Relaxed structures from a DFT study of these cases:
- the sublimation Al(C7H18N2)H3(s) → Al(C7H18N2)H3(g) (C7H18N2 has SMILES CN(C)CCCN(C)C); chain structure
- the sublimation 2 Al(C7H18N2)H3(s) → Al2C14H42N4(g) (C7H18N2 has SMILES CN(C)CCCN(C)C); chain structure
- solid Al(C7H18N2)H3 (C7H18N2 has SMILES CN(C)CCCN(C)C); chain structure
- gaseous Al(C7H18N2)H3 (C7H18N2 has SMILES CN(C)CCCN(C)C)
- gaseous Al2C14H42N4, the dimer of Al(C7H18N2)H3 (C7H18N2 has SMILES CN(C)CCCN(C)C)

They can include metastable forms, forms that only their symmetry keeps from distorting, and reference structures, such as a clean host or a free molecule. Many lattices were held, and may come from another functional.

A free molecule (1 Al, 7 C, 21 H and 2 N atoms), relaxed in rev-vdW-DF2:
31
pbc="F F F"
H -0.02 -2.649 -0.545
H 0.449 -0.924 -0.806
H 1.358 -1.941 0.365
H 0.401 -2.48 2.516
H -0.869 -3.347 1.583
H -1.341 -2.143 2.815
H 0.886 -0.19 2.027
H -0.8 0.032 2.556
H -1.198 1.229 0.262
H -0.425 2.039 1.612
H 2.271 0.852 -2.964
H 3.022 0.766 -1.347
H 2.573 2.358 -2.042
H -1.078 1.535 -1.796
H -0.029 1.293 -3.204
H 0.06 2.839 -2.294
H 1.857 1.345 0.508
H 0.964 2.783 -0.028
H -2.409 -0.286 -1.025
H -2.738 -2.805 -0.035
H -3.249 -0.617 1.559
N -0.58 -1.332 1.007
C 0.361 -1.735 -0.068
C -0.596 -2.393 2.048
C -0.155 -0.057 1.669
C -0.275 1.244 0.862
C 2.268 1.289 -1.954
C -0.077 1.736 -2.199
C 0.928 1.667 0.005
N 0.949 1.131 -1.356
Al -2.508 -1.24 0.268
